With a mean-field microkinetic model on rev-vdW-DF2 (worse than guessing on published processes), we obtain for thermal ALD of NbSi2 on Si-terminated NbSi2(10-12) from NbCp(CO)4, then SiHCl3, then H2 (doses: 10 Pa for 2 s then 100 Pa for 10 s then 100 Pa for 10 s, with 5 s purges) (remark: this model missed its lab check; the model has no sink for the precursor's carbon, so any that stays limits growth; saturation is unsure, as dense layers rebuild the surface; no growth of NbSi2, with solid SiC favoured; that may be false, as this functional puts deposition too far uphill) a net Nb growth per cycle (100 °C) of 0.00 atoms/nm² and a net Si growth per cycle (100 °C) of 0.00 atoms/nm².